DFT results

crystal	symmetry	case	functional	remark	result
wurtzite AlN	P6$_{3}$mc, #186	complex of substitutional O on the N site and substitutional Ti on the Al site, charge 0, spin 1, about Cs symmetry, nucleus: Al with 4 N at 1.84 to 1.91 Å, 3.15 Å from the atom with the most spin, mean of 2 alike	r²SCAN on HSE06 geometries	the sign means little, as η is near 1	quadrupole coupling eQVzz/h of ²⁷Al -3.26 MHz
sapphire (Al$_{2}$O$_{3}$)	-	substitutional Ni on the Al site, charge -1, spin 1, about C3 symmetry, nucleus: Al with 6 O at 1.81 to 1.99 Å, 3.21 Å from the atom with the most spin, mean of 3 alike	hybrid DFT (HSE06)	-	quadrupole coupling eQVzz/h of ²⁷Al -3.85 MHz; field-gradient asymmetry η 0.70; net spin on the atom (in its Voronoi cell) 0.001 electrons